Simulation summary

RPA@r²SCAN gives Hf3VC4 in Pm-3m a ΔE_mix vs. Fm-3m HfC and Fm-3m VC of 104.8 meV/atom.